DFT results

compound & space group & theory & remark & net magnetic moment μ [μ_B/atom] & experiment \\
\hline
manganese titanium ruthenium oxide Mn$_{2}$TiRuO$_{6}$ & P$\bar{1}$ & r2SCAN+U & the magnetic order is undecided & 0.8 & - \\
bismuth iron oxide BiFeO$_{3}$ & P31c & r2SCAN+U & - & 0.0 & BiFeO3 (perovskite): saturation moment per atom 0.01 μB (in a saturating field, 5 K, weak ferromagnetism of canted antiferromagnet, epitaxial film, SQUID magnetometry) \\